Simulation summary

| formula | space group | theory | result |
|---|---|---|---|
| Ti<sub>2</sub>Ta | P6/mmm, No. 191 | DFT-r2SCAN | crystallographic density D<sub>x</sub> 8.67 g cm⁻³; energy of cohesion 5.73 eV per atom; total density of states (TDOS) at E<sub>F</sub> 0.76 per eV per atom |
| Rb<sub>4</sub>Ra<sub>2</sub>SnAs<sub>4</sub> | Cc, No. 9 | DFT-HSE06 | computed band-gap energy 1.0 eV |